At the r2SCAN+rVV10 level, Sn3GeTe4 (P4/mmm) shows a Sn 5s PDOS at EF (states/eV/Sn atom) of 0.00, a Sn 5p PDOS at EF (states/eV/Sn atom) of 0.005, a Ge 4s PDOS at EF (states/eV/Ge atom) of 0.00, a Ge 4p PDOS at EF (states/eV/Ge atom) of 0.037, a Te 5s PDOS at EF (states/eV/Te atom) of 0.00 and a Te 5p PDOS at EF (states/eV/Te atom) of 0.001.

At the r2SCAN+rVV10 level, SrPa2Se5 (I4/mcm) shows a Sr 4d PDOS at EF (states/eV/Sr atom) of 0.042, a Pa 6d PDOS at EF (states/eV/Pa atom) of 0.15, a Pa 5f PDOS at EF (states/eV/Pa atom) of 1.36 and a Se 4p PDOS at EF (states/eV/Se atom) of 0.034.

At the r2SCAN meta-GGA level, TiMn12 (P-4m2) shows a Ti 3d PDOS at EF (states/eV/Ti atom) of 0.78 and a Mn 3d PDOS at EF (states/eV/Mn atom) of 0.32.

According to r2SCAN+rVV10, K2Pd2Tl (R-3m) has a Pd 4d PDOS at EF (states/eV/Pd atom) of 0.21, a Tl 6s PDOS at EF (states/eV/Tl atom) of 0.12 and a Tl 6p PDOS at EF (states/eV/Tl atom) of 0.63.

According to r2SCAN meta-GGA, CsCdZnF6 (Imma) has a Cd 4d PDOS at EF (states/eV/Cd atom) of 0.13, a Zn 3d PDOS at EF (states/eV/Zn atom) of 0.51 and a F 2p PDOS at EF (states/eV/F atom) of 0.26.

According to r2SCAN meta-GGA, La3Rh4Sn4 (Immm, #71) has a La 5d PDOS at EF (states/eV/La atom) of 0.50, a La 4f PDOS at EF (states/eV/La atom) of 0.060, a Rh 4d PDOS at EF (states/eV/Rh atom) of 0.28, a Sn 5s PDOS at EF (states/eV/Sn atom) of 0.030 and a Sn 5p PDOS at EF (states/eV/Sn atom) of 0.30.

According to r2SCAN meta-GGA, CSe3Zr3 (P21/m, #11) has a Zr 4d PDOS at EF (states/eV/Zr atom) of 0.44, a C 2p PDOS at EF (states/eV/C atom) of 0.041 and a Se 4p PDOS at EF (states/eV/Se atom) of 0.086.

At the r2SCAN meta-GGA level, Ag2Al3Ga (P21/m, #11) shows an Ag 4d PDOS at EF (states/eV/Ag atom) of 0.047, a Ga 4s PDOS at EF (states/eV/Ga atom) of 0.093, a Ga 4p PDOS at EF (states/eV/Ga atom) of 0.21 and an Al 3p PDOS at EF (states/eV/Al atom) of 0.24.

According to r2SCAN meta-GGA, Al2Ni6Tm3 (Im-3m, #229) has a Tm 5d PDOS at EF (states/eV/Tm atom) of 0.55, a Ni 3d PDOS at EF (states/eV/Ni atom) of 0.33 and an Al 3p PDOS at EF (states/eV/Al atom) of 0.47.

According to r2SCAN meta-GGA, InLaMgSn (Pmmm, #47) has a La 5d PDOS at EF (states/eV/La atom) of 0.60, a La 4f PDOS at EF (states/eV/La atom) of 0.12, an In 5s PDOS at EF (states/eV/In atom) of 0.082, an In 5p PDOS at EF (states/eV/In atom) of 0.35, a Sn 5s PDOS at EF (states/eV/Sn atom) of 0.059 and a Sn 5p PDOS at EF (states/eV/Sn atom) of 0.33.

At the r2SCAN meta-GGA level, Dy5Si3C (P63/mcm) shows a Dy 5d PDOS at EF (states/eV/Dy atom) of 0.70, a Si 3p PDOS at EF (states/eV/Si atom) of 0.67 and a C 2p PDOS at EF (states/eV/C atom) of 0.79.

At the r2SCAN meta-GGA level, AlBaGa2Pd2 (Cmcm, #63) shows a Ba 5d PDOS at EF (states/eV/Ba atom) of 0.51, a Pd 4d PDOS at EF (states/eV/Pd atom) of 0.26, a Ga 4s PDOS at EF (states/eV/Ga atom) of 0.030, a Ga 4p PDOS at EF (states/eV/Ga atom) of 0.45 and an Al 3p PDOS at EF (states/eV/Al atom) of 0.37.

According to r2SCAN meta-GGA, CrGa3Ge2Sc3 (P-62m, #189) has a Sc 3d PDOS at EF (states/eV/Sc atom) of 0.46, a Cr 3d PDOS at EF (states/eV/Cr atom) of 0.50, a Ga 4s PDOS at EF (states/eV/Ga atom) of 0.017, a Ga 4p PDOS at EF (states/eV/Ga atom) of 0.12, a Ge 4s PDOS at EF (states/eV/Ge atom) of 0.016 and a Ge 4p PDOS at EF (states/eV/Ge atom) of 0.087.

According to r2SCAN+rVV10, PdRbTe (C2/m, #12) has a Pd 4d PDOS at EF (states/eV/Pd atom) of 0.35, a Te 5s PDOS at EF (states/eV/Te atom) of 0.016 and a Te 5p PDOS at EF (states/eV/Te atom) of 0.48.

According to r2SCAN meta-GGA, SbSnTa (Fddd, #70) has a Ta 5d PDOS at EF (states/eV/Ta atom) of 0.73, a Sn 5s PDOS at EF (states/eV/Sn atom) of 0.021, a Sn 5p PDOS at EF (states/eV/Sn atom) of 0.24, a Sb 5s PDOS at EF (states/eV/Sb atom) of 0.025 and a Sb 5p PDOS at EF (states/eV/Sb atom) of 0.12.

At the r2SCAN meta-GGA level, Pt12RhSb3 (P4/mmm, #123) shows a Rh 4d PDOS at EF (states/eV/Rh atom) of 2.28, a Pt 5d PDOS at EF (states/eV/Pt atom) of 0.58, a Sb 5s PDOS at EF (states/eV/Sb atom) of 0.046 and a Sb 5p PDOS at EF (states/eV/Sb atom) of 0.18.

At the r2SCAN meta-GGA level, Ba2RhPd3Sn4 (P-4m2) shows a Ba 5d PDOS at EF (states/eV/Ba atom) of 0.50, a Rh 4d PDOS at EF (states/eV/Rh atom) of 0.85, a Pd 4d PDOS at EF (states/eV/Pd atom) of 0.27, a Sn 5s PDOS at EF (states/eV/Sn atom) of 0.054 and a Sn 5p PDOS at EF (states/eV/Sn atom) of 0.61.

According to r2SCAN meta-GGA, Al3Au6Ca2 (R-3c, #167) has a Ca 3d PDOS at EF (states/eV/Ca atom) of 0.33, an Au 5d PDOS at EF (states/eV/Au atom) of 0.079 and an Al 3p PDOS at EF (states/eV/Al atom) of 0.55.

At the r2SCAN meta-GGA level, CuGaHfRh (F-43m, #216) shows a Hf 5d PDOS at EF (states/eV/Hf atom) of 0.89, a Rh 4d PDOS at EF (states/eV/Rh atom) of 0.45, a Cu 3d PDOS at EF (states/eV/Cu atom) of 0.22, a Ga 4s PDOS at EF (states/eV/Ga atom) of 0.029 and a Ga 4p PDOS at EF (states/eV/Ga atom) of 0.41.

At the r2SCAN meta-GGA level, Mg2AlSi2 (P-1) shows an Al 3p PDOS at EF (states/eV/Al atom) of 0.21 and a Si 3p PDOS at EF (states/eV/Si atom) of 0.19.

At the r2SCAN meta-GGA level, C2NbTh (Pnma, #62) shows a Th 6d PDOS at EF (states/eV/Th atom) of 0.31, a Th 5f PDOS at EF (states/eV/Th atom) of 0.18, a Nb 4d PDOS at EF (states/eV/Nb atom) of 0.47 and a C 2p PDOS at EF (states/eV/C atom) of 0.13.

At the r2SCAN meta-GGA level, Au4Hf (Pnma, #62) shows a Hf 5d PDOS at EF (states/eV/Hf atom) of 0.67 and an Au 5d PDOS at EF (states/eV/Au atom) of 0.067.

At the r2SCAN meta-GGA level, Sc6AgTe2 (P-62m) shows a Sc 3d PDOS at EF (states/eV/Sc atom) of 1.18, an Ag 4d PDOS at EF (states/eV/Ag atom) of 0.060, a Te 5s PDOS at EF (states/eV/Te atom) of 0.003 and a Te 5p PDOS at EF (states/eV/Te atom) of 0.043.

At the r2SCAN meta-GGA level, Pd3Cu (Imm2) shows a Pd 4d PDOS at EF (states/eV/Pd atom) of 1.21 and a Cu 3d PDOS at EF (states/eV/Cu atom) of 0.23.

According to r2SCAN meta-GGA, Pt2PdSb (P4/mmm) has a Pt 5d PDOS at EF (states/eV/Pt atom) of 0.68, a Pd 4d PDOS at EF (states/eV/Pd atom) of 0.94, a Sb 5s PDOS at EF (states/eV/Sb atom) of 0.11 and a Sb 5p PDOS at EF (states/eV/Sb atom) of 0.85.

At the r2SCAN meta-GGA level, AgAlCa (P-6m2, #187) shows a Ca 3d PDOS at EF (states/eV/Ca atom) of 0.41, an Ag 4d PDOS at EF (states/eV/Ag atom) of 0.055 and an Al 3p PDOS at EF (states/eV/Al atom) of 0.86.

At the r2SCAN meta-GGA level, HfTi2AuC (P4/mmm) shows a Hf 5d PDOS at EF (states/eV/Hf atom) of 0.31, a Ti 3d PDOS at EF (states/eV/Ti atom) of 0.67, an Au 5d PDOS at EF (states/eV/Au atom) of 0.090 and a C 2p PDOS at EF (states/eV/C atom) of 0.041.

According to r2SCAN meta-GGA, Al3Mg2Pd2 (C2/m, #12) has a Pd 4d PDOS at EF (states/eV/Pd atom) of 0.10 and an Al 3p PDOS at EF (states/eV/Al atom) of 0.32.

At the r2SCAN meta-GGA level, BPtV (Cmcm, #63) shows a V 3d PDOS at EF (states/eV/V atom) of 1.07, a Pt 5d PDOS at EF (states/eV/Pt atom) of 0.47 and a B 2p PDOS at EF (states/eV/B atom) of 0.070.

At the r2SCAN meta-GGA level, Cu2In3Zr3 (P-62m, #189) shows a Zr 4d PDOS at EF (states/eV/Zr atom) of 1.43, a Cu 3d PDOS at EF (states/eV/Cu atom) of 0.25, an In 5s PDOS at EF (states/eV/In atom) of 0.011 and an In 5p PDOS at EF (states/eV/In atom) of 0.20.

At the r2SCAN meta-GGA level, AlCa2OSr (P4/mmm, #123) shows a Sr 4d PDOS at EF (states/eV/Sr atom) of 0.69, a Ca 3d PDOS at EF (states/eV/Ca atom) of 0.28, an Al 3p PDOS at EF (states/eV/Al atom) of 1.21 and an O 2p PDOS at EF (states/eV/O atom) of 0.008.

According to r2SCAN meta-GGA, Rh6Sn6Sr (Immm, #71) has a Sr 4d PDOS at EF (states/eV/Sr atom) of 0.19, a Rh 4d PDOS at EF (states/eV/Rh atom) of 0.33, a Sn 5s PDOS at EF (states/eV/Sn atom) of 0.021 and a Sn 5p PDOS at EF (states/eV/Sn atom) of 0.24.